Calculated properties

[r2SCAN] AgGaPd2, (110) thin film, thickness: approx. 8 Å: N(E) within ~0.2 eV of EF = 0.298 states/eV per atom
[TM] Mg2Pd2Sc (P-3m1, no. 164): N(E) within ~0.2 eV of EF = 0.560 states/eV per atom
[r2SCAN+D3(BJ)] ZrSn2S6 (P-31m): formation enthalpy = -0.95 eV/atom
[HSE06] CuIn2 (I41/acd, no. 142), neutral Cu_In center (10-fold site), 24-site supercell: N(E) within ~0.4 eV of EF = 0.268 states/eV per atom
[r2SCAN] theta-Al2Cu (I4/mcm), Cd substituting for Cu, 12.5% Cd: lattice parameter a = 6.060 Å, length of lattice vector c = 4.899 Å, mean dopant-site bond length (CN = 10) = 2.678 Å, relative variation of the volume per atom = 4.147 %
[HSE06] Al2C3N3Ti8 (P-3m1, no. 164), Ga_Al center, 25% Ga-doped: N(E) within ~0.4 eV of EF = 0.249 states/eV per atom
[HSE06] NbP3Ta2, (10-10) thin film, thickness ≈ 10 Å, indexed as {11-20} in the underlying hexagonal cell, W substituted for the outermost Ta: calculated VBM–CBM gap = 0.00 eV
[r2SCAN] ordered NbW0.5Mo0.5 (P4/mmm, no. 123), (110) surface plane, thickness t = 9.0 Å: N(E) within ~0.2 eV of EF = 0.862 states/eV per atom